monoclinic O8SiTi3 (Cm) by r2SCAN meta-GGA -> computed largest energy gap near the Fermi level 3.114 eV, computed gap between the highest occupied and lowest unoccupied levels 3.114 eV
triclinic BaF8Sn2V(010) surface (P-1), t_film = 16.5 Å by HSE06 hybrid DFT -> largest local spin magnetic moment μ_spin 2.435 Bohr magnetons
orthorhombic Br3ClCs2Hg(100) surface (Immm), t_film = 5.4 Å by HISS+SOC -> ionization potential (IP) 6.39 eV
tetragonal As4CuHf2 (P-4m2) by r²SCAN+rVV10 -> density of states within about 0.4 eV of the Fermi energy 0.205 states/eV per atom
RbK5As2 (P3m1), (11-20) surface, 11.5 Å film by HSE06 hybrid DFT -> computed energy band gap 0.38 eV
triclinic ordered Ta0.25Nb0.75P (P1), neutral niobium vacancy (V_Nb) (site 3 of 4), 32-atom host supercell by r2SCAN meta-GGA -> mean outward displacement of first-shell atoms from the defect site -0.011 angstrom, maximum host-atom displacement 0.069 angstrom
tetragonal ordered Ca3Ga0.5Al0.5(100) surface (I4/mmm), t_film = 5.2 Å by r2SCAN meta-GGA -> WF 2.84 eV
orthorhombic GaMgRu(100) surface (Amm2), t_film = 14.7 Å by HSE06 hybrid DFT -> computed energy band gap 0.00 eV
orthorhombic AlBGaN3 (Cmc2_1), neutral aluminum on the gallium site (Al_Ga), 24-atom host supercell by r2SCAN meta-GGA -> mean outward displacement of first-shell atoms from the defect site -0.044 angstrom, maximum host-atom displacement 0.055 angstrom
trigonal ordered Hf0.2Zr0.8Se1.4Te0.6 (P3m1), neutral selenium vacancy (V_Se) (site 2 of 7), 45-atom cell, μi = μi(pure element) by rVV10 -> E_f 3.54 eV
rhombohedral BaCuGa4Pt2 (R-3m) by PET-OMAD-S (machine-learned potential) -> volume 18.7 Å^3/atom
orthorhombic Pd5Te (Cmmm) by DFT (PBEsol) -> Debye temperature (elastic) 250.1 K